With r²SCAN+rVV10, we obtain for an F atom (bonded to Mo, and to Al of the surface; F-Mo 2.21 Å, F-surface Al 1.78 Å; one of 2 alike) of intact adsorbed MoF6 on bare NiAl (110) substrate (coverage 1.08 × 10¹⁴ cm⁻²) (remark: partly dissociated, with a bond stretched by over 18%) a height above the adsorbate-free surface's top heavy atom of 1.8 Å.
With r²SCAN+rVV10, we obtain for an O atom (in C5O5W; bonded to C, and to Ru of the surface; O-C 1.21 Å, O-surface Ru 2.28 Å) of reacted W(CO)6 (split into C5O5W (on Ru) and CO (on Ru)) on bare Ru(0001) (coverage 0.99 per nm²) (remark: other products may be lower) a height above the adsorbate-free surface's top heavy atom of 2.2 Å.